Simulation summary

We ran PET-OMAD-S+D3(BJ) (machine-learned potential) on a freestanding sheet of rhombohedral bismuth triiodide (space group R-3, rhombohedral) (1 layer) and found that its energy of cleavage is 0.4 J/m^2. When a freestanding sheet of 4H-tin disulfide (space group P63mc, hexagonal) (2 layers) is calculated with r2SCAN+D3(BJ), the energy of cleavage is 0.3 J/m^2. When a freestanding sheet of ordered W0.5Mo0.5O3 (space group Pm, monoclinic) (2 layers) is calculated with rev-vdW-DF2, the energy of cleavage is 0.3 J/m^2. When a freestanding sheet of PbTiTe3 (space group R3m, rhombohedral) (2 layers) is calculated with rev-vdW-DF2, the energy of cleavage is 0.4 J/m^2.